Calculated properties

## copper scandium aluminum selenide (Cu2ScAlSe4) in I-42m
PBEsol results
calculated Eg (direct): 1.243 eV

## barium lutetium sulfide (Ba3Lu2S6) in I4/mmm
HSE06 results
calculated Eg (direct): 2.439 eV

## 3R-molybdenum diselenide, uniaxial ε_[11-20] = +1.5%, ε⊥ = 0
HSE06+D3(BJ) results
calculated Eg (direct): 1.817 eV
experiment: unstrained MoSe2 (P63/mmc): smallest direct gap 1.55 eV (single crystal, 300 K, A exciton transition energy, exciton binding not added, piezoreflectance)

## strontium calcium oxide (SrCaO2) in I41/amd, ε_[110] = -3%, uniaxial
WC results
calculated Eg (direct): 3.305 eV

## Fr2K2OBr2 in I4/mmm, on the lattice of Fr2K2OI2
LDA results
calculated Eg (direct): 0.887 eV

## Bi1 S1 Sb1 Te2 in Cm
HSE06+D3(BJ) results
calculated Eg (direct): 0.790 eV

## CsLiI2 in P4/nmm, +3% uniaxial strain along [001], other dimensions held
HSE06 results
calculated Eg (direct): 4.930 eV

## Ca1 I1 N1 Sr1 in R3m
HSE06 results
calculated Eg (direct): 3.177 eV